First-principles data

Within DFT-r2SCAN, monoclinic CsAgO$_{2}$ (C2/c) is found to have an average of the 6 shortest interatomic distances from the Cs site of 3.114 Å. Within DFT-r2SCAN, monoclinic Fr$_{2}$Cs$_{3}$RbH$_{6}$ (Cm) is found to have an average of the 6 shortest interatomic distances from the Cs site of 3.183 Å. Within DFT-HSE06, monoclinic NaLa$_{2}$CsTe$_{4}$ (P2/m) is found to have an average of the 6 shortest interatomic distances from the Cs site of 3.674 Å. monoclinic Cs$_{3}$La$_{3}$S$_{3}$Te$_{2}$Se (Cm) was studied in DFT-r2SCAN, where its average of the 6 shortest interatomic distances from the Cs site equals 3.684 Å. Cs2YSbTe4 (P2/m) was studied in DFT-r2SCAN, where its average of the 6 shortest interatomic distances from the Cs site equals 3.821 Å. monoclinic CsNaTeBr$_{4}$Cl$_{2}$ (C2) was studied in DFT-HSE06, where its average of the 6 shortest interatomic distances from the Cs site equals 3.637 Å.